* HfZrO4 (Pc), Al on Zr's site next to Y on Zr's site, polar orthorhombic phase, Hf and Zr in alternate (001) planes, charge -1, spin 1/2, about C1 symmetry, nucleus: O with 1 Hf at 2.05 Å, 1 Zr at 2.12 Å and 1 Y at 2.14 Å, 2.93 Å from the atom with the most spin: DFT-HSE06 (remark: this charge is never the stable one) net p spin on the atom (in its PAW sphere) 0.018 electrons
* C (Fd-3m), substitutional O on the C site at the Lomer dislocation core, Burgers vector 1/2⟨110⟩, line along ⟨110⟩, glide plane (001), core structure: 5/7 ring, one defect per 10.1 Å of line: DFT-r2SCAN (remark: not checked against measurements; the crystal between the cell's cores is strongly sheared) transition level above the bulk valence band (+1/0, at the core) 0.40 eV, transition level above the bulk valence band (0/-1, at the core) 2.70 eV, transition level above the bulk valence band (-1/-2, at the core) 3.40 eV, transition level above the bulk valence band (+1/0, in the bulk) 1.48 eV, transition level above the bulk valence band (0/-1, in the bulk) 3.55 eV
* monoclinic HfO$_2$, Lu–In defect pair (Lu$_{Hf}$–In$_{Hf}$), net spin 0 μB at charge 0 and 1 μB at charge -1: HISS (remark: one charge is never the lowest (negative U); the carrier changes its orbital on the way; one vibration describes it poorly; the host also self-traps holes; such barriers missed their lab check, and real ones can be far lower) classical capture barrier from the configuration-coordinate curves (hole capture at charge -1) 0.50 eV
* reaction Zr(CH3O)(MeCp)2(CH2)* → Zr(CH3O)(MeCp)2* + CH2* on Si-terminated ZrSi2(021) (axes c < a < b): harmonic transition-state theory on RPBE//rev-vdW-DF2 log10 of the forward rate constant in s⁻¹ (200 °C) 2.8, log10 of the forward rate constant in s⁻¹ (300 °C) 4.5, log10 of the forward rate constant in s⁻¹ (400 °C) 5.7, log10 of the backward rate constant in s⁻¹ (300 °C, per site at unit coverages) 8.6
* fluorinated wurtzite ZnO(10-10) (F coverage 11.9 nm⁻²), surface Zn atom (bonded to 2 O and 2 F, and to O of the adsorbate; 2.6 Å below the adsorbate-free surface's top heavy atom) beside reacted acetylacetone (enol) (split into C5H7O2 (on Zn) and H (on O)), coverage 0.75 per nm²: PBEsol ΔSCF on r2SCAN+rVV10 geometries (remark: its lab check passed, but had no case like this; the surface is metastable, as it has a lower form; its calibration, in a metal, may not carry over; other products may be lower) core-level Zn 2p3/2 binding energy (from the vacuum level of the adsorbate-free surface, calibrated to one measured line) 1028.27 eV
* prereaction complex for gas-phase formation of Ru(CH$_3$O)$_2$F$_3$ and HF from Ru(CH$_3$O)F$_4$ and CH$_3$OH by protonolysis, quartet: PBE0-D3(BJ)//ωB97X-D3(BJ) (remark: not checked against measurements) enthalpy at 298 K relative to the separated reactants -122.3 kJ/mol
* the reaction SiH2Cl2* → SiHCl2* + H* on Si-terminated Mo3Si(110) precovered with 8.9 Si per nm², 1.35 nm² cell: rev-vdW-DF2 (remark: this method missed its lab check on clean surfaces' barriers) activation barrier from the adsorbed reactant 0.28 eV, reverse activation barrier from the separately adsorbed products 1.12 eV, energy of the transition state relative to the gas-phase reactant -0.16 eV
* non-crystalline In-Zn oxide of metal composition In:Zn = 1:3, In atom (bonded to 5 O; 3.27 Å from the defect) at an O vacancy (charge +2; the missing O was bonded to 1 In and 3 Zn; nearest metals Zn at 2.1 Å, Zn at 2.1 Å, In at 2.5 Å, Zn at 2.8 Å and In at 3.3 Å): HSE06 on r2SCAN geometries (remark: such values missed their lab check, which had only other elements; a learned potential made the glass) quadrupole coupling C_Q of ¹¹⁵In -98 MHz
* TiSi$_2$ (Fddd), freestanding 3.09-nm-thick (010)-oriented thin film, with a the shortest axis and c the longest, 45 atomic layers, both faces Si-terminated and cut 0.72 Å above the next Ti layer: DFT-r2SCAN (remark: this method missed its lab check on elements' work functions) work function 4.53 eV
* Cd-doped 4H-SiC (P6₃mc, 1.3×10²¹ cm⁻³, 2.78% of C sites substituted), periodic array of neutral dopants, site beside 4 Si (hexagonal), at the undoped r2SCAN lattice, site symmetry 3m, no spin-orbit coupling: HSE06 on r2SCAN geometries (remark: not checked against measurements; another form is close in energy, and other methods may prefer it) theoretical mean energy of the minority-spin Cd p level in the gap (above the valence band edge) 1.93 eV, theoretical bottom of the minority-spin Cd p level in the gap (above the valence band edge) 1.80 eV, theoretical top of the minority-spin Cd p level in the gap (above the valence band edge) 2.02 eV, filling of the minority-spin Cd p level in the gap 100 %, share on Cd of the minority-spin Cd p level in the gap 30 %
* bulk crystalline Al$_2$O$_3$ (R-3c), etch reaction 1/2 Al2O3(s) + 3 HCl(g) + N2H4(g) → AlCl3(N2H4)(g) + 1.5 H2O(g): ωB97M-V//r2SCAN+rVV10 (remark: only r2SCAN+rVV10 has a lab check's verdict) overall reaction energy per atom removed -0.14 eV
* reaction 2 CdBr$_2$(s) = Cd$_2$Br$_4$(g), layered structure, space group P63mc, 2 formula units per primitive cell: PBE0-D4//rev-vdW-DF2 (remark: the same calculation in rev-vdW-DF2 missed its lab check on differences between like compounds) static sublimation energy (no vibrations) 253.7 kJ/mol, sublimation enthalpy at 298 K 248.9 kJ/mol